Calculated properties

compound & space group & functional & energy of formation [eV per atom] \\
\hline
La3AgAu & Cmcm & r2SCAN & -0.45 \\